{"formula": "F-terminated Si0.5Ge0.5(100)-(2×1) surface with one F per dimer atom", "case": "etch step F2(g) → F (on a further Ge) + F (on a further Si), with the surface's Ge-Si parted (the first reaction of F2 near the Si-Ge back bond of (*Ge)SiF3; once the site has reacted with 2 F2), at a site where one Ge atom starts bonded to Si at 2.36, Ge at 2.43, Ge at 2.44, Ge at 2.45 Å, 1.22 nm² cell", "xc": "transition-state theory on r²SCAN+rVV10", "remark": "this method missed its lab check on barriers; another bond may react more easily; one random arrangement of the alloy; the saddle may be that of another motion", "log10 of the rate of crossing the barrier in s⁻¹ (from the gas at 1 Torr, per free site, 25 °C)": 4.3, "log10 of the rate of crossing the barrier in s⁻¹ (from the gas at 1 Torr, per free site, 250 °C)": 3.9, "log10 of the rate of crossing the barrier in s⁻¹ (from the gas at 1 Torr, per free site, 600 °C)": 3.8, "log10 of the rate constant of crossing the barrier in s⁻¹ (from the adsorbed state, 25 °C)": 11.2, "log10 of the rate constant of crossing the barrier in s⁻¹ (from the adsorbed state, 250 °C)": 11.5}
{"formula": "α-cristobalite SiO2(101) with 4.9 single silanols per nm²", "case": "etch step (*O)2SiF2 + H2(g) → (*O)SiHF2 + *OH (H2 breaking the Si-O back bond; once the site has reacted with 1 HF), 1.63 nm² cell", "xc": "transition-state theory on RPBE//r²SCAN+rVV10", "remark": "r2SCAN+rVV10 missed its lab check on barriers", "log10 of the rate of crossing the barrier in s⁻¹ (from the gas at 1 Torr, per free site, 25 °C)": -40.0, "log10 of the rate of crossing the barrier in s⁻¹ (from the gas at 1 Torr, per free site, 250 °C)": -21.5, "log10 of the rate of crossing the barrier in s⁻¹ (from the gas at 1 Torr, per free site, 600 °C)": -11.7}